Calculations on ScNiAl4 (Cmcm, No. 63) with r2SCAN yield a rigidity modulus of 64.7 GPa, a Young's modulus of elasticity of 161 GPa, a Poisson coefficient of 0.25, a density ρ of 3.66 g/cm^3, a bulk modulus −V(∂P/∂V) of 106 GPa and an A^U of 0.54. Calculations on Y5Co2B6 (R-3m, No. 166) with r2SCAN yield a rigidity modulus of 77.1 GPa, a Young's modulus of elasticity of 185 GPa, a Poisson coefficient of 0.20, a density ρ of 5.31 g/cm^3, a bulk modulus −V(∂P/∂V) of 101 GPa and an A^U of 0.57. Calculations on BiScSbO6 (P-31c, No. 163) with r2SCAN yield a rigidity modulus of 75.7 GPa, a Young's modulus of elasticity of 194 GPa, a Poisson coefficient of 0.28, a density ρ of 6.73 g/cm^3, a bulk modulus −V(∂P/∂V) of 144 GPa and an A^U of 0.37. With r2SCAN, we obtain for BaSr3Sn4O12 (Pm, No. 6) a rigidity modulus of 80.9 GPa, a Young's modulus of elasticity of 208 GPa, a Poisson coefficient of 0.28, a density ρ of 6.57 g/cm^3, a bulk modulus −V(∂P/∂V) of 160 GPa and an A^U of 0.13. With r2SCAN+rVV10, we obtain for CuIn5Te8 (C2, No. 5) a rigidity modulus of 16.3 GPa, a Young's modulus of elasticity of 41.6 GPa, a Poisson coefficient of 0.27, a density ρ of 5.79 g/cm^3, a bulk modulus −V(∂P/∂V) of 30.5 GPa and an A^U of 0.92. Calculations on La3NiGa5 (P-62m) with r2SCAN yield a rigidity modulus of 30.4 GPa, a Young's modulus of elasticity of 79.2 GPa, a Poisson coefficient of 0.30, a density ρ of 6.85 g/cm^3, a bulk modulus −V(∂P/∂V) of 65.6 GPa and an A^U of 1.6. Calculations on Ca6TeSe5 (C2/m) with r2SCAN+rVV10 yield a rigidity modulus of 35.1 GPa, a Young's modulus of elasticity of 85.6 GPa, a Poisson coefficient of 0.22, a density ρ of 3.94 g/cm^3, a bulk modulus −V(∂P/∂V) of 51.2 GPa and an A^U of 0.40. Calculations on HfPd (Cmcm) with r2SCAN yield a rigidity modulus of 34.2 GPa, a Young's modulus of elasticity of 95.9 GPa, a Poisson coefficient of 0.40, a density ρ of 12.8 g/cm^3, a bulk modulus −V(∂P/∂V) of 157 GPa and an A^U of 9.7. Calculations on BaGe (Cmcm, No. 63) with r2SCAN yield a rigidity modulus of 20.2 GPa, a Young's modulus of elasticity of 50.1 GPa, a Poisson coefficient of 0.24, a density ρ of 5.27 g/cm^3, a bulk modulus −V(∂P/∂V) of 32.0 GPa and an A^U of 1.0. Calculations on Th2Ni17-type Ti2Be17 with r2SCAN yield a rigidity modulus of 157 GPa, a Young's modulus of elasticity of 337 GPa, a Poisson coefficient of 0.07, a density ρ of 2.48 g/cm^3, a bulk modulus −V(∂P/∂V) of 130 GPa and an A^U of 0.02. As measured, Ti2Be17 (phase not stated) has a density of 2.429 g/cm³ (X-ray density). With r2SCAN, we obtain for ordered Ti3In0.25Ga0.75 (Pmmm, No. 47) a rigidity modulus of 65.0 GPa, a Young's modulus of elasticity of 164 GPa, a Poisson coefficient of 0.26, a density ρ of 5.57 g/cm^3, a bulk modulus −V(∂P/∂V) of 113 GPa and an A^U of 0.03. With r2SCAN, we obtain for SrTa2Ir2 (I4/mmm, No. 139) a rigidity modulus of 60.6 GPa, a Young's modulus of elasticity of 159 GPa, a Poisson coefficient of 0.31, a density ρ of 13 g/cm^3, a bulk modulus −V(∂P/∂V) of 138 GPa and an A^U of 0.22.